{"compound": "B2 MoTa", "method": "AM05", "average volume per atom [Å^3/atom]": 16}